Computed values

Crystal & Space group & System & Method & Remark & Energy of formation [eV per atom] & measured \\
\hline
(Bi$_x$Ga$_{1-x}$)$_2$Te$_3$ (x = 0.7335) & R$\bar{3}$m & randomly mixed alloy & r²SCAN+rVV10 & The cell didn't keep the structure that is given, since its atoms moved up to 1.1 Å from their sites, so its values are those of a distorted form & -0.25 & - \\
Cu2ZnSnTe3Se & Cm & - & r²SCAN+rVV10 & - & -0.29 & - \\
AgIn0.875Ga0.125Se2 & I-42d & random alloy & r²SCAN+rVV10 & - & -0.50 & - \\
La$_2$Cu$_2$O$_5$ & Pbam & - & DFT-r2SCAN & - & -2.39 & - \\
YTaN2 & Pnma & - & DFT-r2SCAN & - & -1.63 & - \\
Nb$_x$Al$_{1-x}$B$_2$ (x = 0.25) & P6/mmm & randomly mixed alloy & DFT-r2SCAN & - & -0.20 & - \\
zircon-type terbium chromate(V) & - & - & DFT-r2SCAN & - & -2.85 & - \\
BaSr$_2$Al$_2$ & Cmc2$_1$ & - & r²SCAN+rVV10 & - & -0.16 & - \\
In$_x$Sb$_{1-x}$P (x = 0.945) & F$\bar{4}$3m & randomly mixed alloy & r²SCAN+rVV10 & - & -0.29 & - \\
Sc$_6$WO$_{12}$ & R$\bar{3}$ & - & DFT-r2SCAN & - & -3.56 & formation enthalpy = -6577.2 kJ/mol \\
GaSb$_{1-x}$P$_x$ (x = 0.111) & F$\bar{4}$3m & randomly mixed alloy & r²SCAN+rVV10 & - & -0.22 & - \\
PbMg3Br8 & R-3m & - & r²SCAN+rVV10 & - & -1.50 & - \\